Task: estimate the RPBE result for tetragonal ordered Hf0.5Ti0.5O2 (I-4m2, no. 119) (ε_biax = +0.5% in the (110) plane) (remark: doubtful).
Answer: electron effective mass 0.85 mₑ

Task: estimate the DFT (PBEsol) result for cubic Na2WO4 (under uniaxial strain of -3% in the [111] direction).
Answer: electron effective mass 0.52 mₑ

Q: What does DFT (PBEsol) give for tetragonal ScLuAl2O6 (I-42m, no. 121)?
A: The electron effective mass is 1.17 mₑ.

Q: What does rSCAN give for tetragonal NaLi2F3 (I4/mmm, no. 139) (under uniaxial strain of +2% in the [001] direction)?
A: The electron effective mass is 0.71 mₑ.